First-principles data

Q: What does r²SCAN+SOC give for Pd_Ca in brownmillerite Ca2Al2O5 (25% Pd)?
A: The net spin moment of the cell is 1.988 μB, the largest spin moment on one atom is 1.320 μB and the largest orbital moment on one atom, in size is 0.153 μB.